compound  symmetry  case  theory  minimum distance between the two phosphorus atoms [Å]
monoclinic Ge15P  C2/m, no. 12  two widely spaced dopants  GGA-PBEsol  4.756
Al8As2PN5  C222  far pair  GGA-PBE  4.858